First-principles data

With PET-MAD-S 1.6 (machine-learned potential), we obtain for HfNbO₈Zr₂ in P4̄m2 (at 12 GPa) a volume per atom of 10.4 Å3/atom.

Calculations on MgO₃Zn₂ in I4̄m2 (-1.2% biaxial strain in the (001) plane) with revPBE yield a volume per atom of 12.5 Å3/atom.

With PBE+U, we obtain for Eu2RuGe3 in P63/mmc a maximum local spin moment of 6.730 μB.

With GGA-PBEsol, we obtain for AsNb₂P in Pc (-0.5% uniaxial strain along [100]) a strain energy of 0.547 meV per atom and a uniaxial stress (tension positive) of -1.895 GPa.

Calculations on MnPS₃ in C2/m (+1.5% uniaxial strain along [010]) with r²SCAN (remark: doubtful) yield a hole effective mass (harmonic mean over directions) of 1.058 m₀.

Calculations on AlGaSe₈V₂ in C2 (-0.75% biaxial strain in the (001) plane) with GGA-PBEsol yield a lattice constant a of 7.651 angstrom, a b of 10.08 angstrom, a c of 7.749 angstrom, a mass density of 4.616 g/cm3, an average nearest-neighbor distance of 2.299 angstrom and a shortest Se–neighbor distance in the first coordination shell of 2.275 angstrom.

Calculations on a 2D form of AsGa₂SbSe₃Te₃ with GGA-PBEsol yield an average nearest-neighbor distance of 2.544 angstrom, a z_max − z_min of the atomic positions of 7.021 angstrom, a lattice constant a of 4.039 angstrom, a b of 6.872 angstrom and a mean Ga-site bond distance (CN = 6) of 3.020 angstrom.

With PET-OMAD-S (machine-learned potential), we obtain for O₄SnZn₂ in Pbam a volume per atom of 11.6 Å3/atom.